We ran HSE06 on the (201) face of Al4Sc2Sr6O15 in C2 (terminated by O (out of SrAlO), with SrAl (out of SrAlO) and O beneath, from the bulk band edges) and found that its E_vac − E_CBM is 2.2 eV.
When the (101) face of AlAgTeS in I212121 (Te-terminated, with Al beneath, from the bulk band edges) is calculated with r2SCAN+rVV10, the E_vac − E_CBM is 4.2 eV.
We ran r2SCAN+rVV10 on the (001) surface of Ba5Se4S in Immm (ending in half a plane of BaSe over BaS, from the bulk band edges) and found that its E_vac − E_CBM is 2.4 eV.
When the (120) surface of LaYO3 in Imma (ending in O over LaYO, from the bulk band edges) is calculated with r²SCAN, the E_vac − E_CBM is 0.5 eV.